First-principles data

crystal  space group  theory  resistivity at 300 K of a square wire 8 nm wide [μΩ cm]
lanthanum aluminum bromide (La3AlBr3)  Pm-3m  PBEsol  76.8
strontium nickel silicide (SrNi2Si)  P63/mmc  PBEsol  14.1
zirconium palladium antimonide (Zr6PdSb2)  P-62m  PBEsol  26.3
Sr-Ag compound SrAg2  Imma  PBEsol  21.9
Li2AuSn  F-43m  PBEsol  23.4
ZrGeAs  P4/nmm  PBEsol  30.0